Simulation summary

monoclinic HfO2 in No. 14, Nb-vacancy pair (Nb_Hf–V_O), charge 0, spin 1/2, on the O site with 4 Hf at a mean 2.20 Å, about C1 symmetry, nucleus: Hf with 7 O at 2.04 to 2.24 Å, 3.56 Å from the atom with the most spin by HSE (remark: hardly checked against measurements for such a metal; the isotropic part lacks core polarization) -> A_iso(¹⁷⁷Hf) 9.19 MHz, dipolar ¹⁷⁷Hf hyperfine coupling constant T (A∥ = a_iso + 2T) 0.38 MHz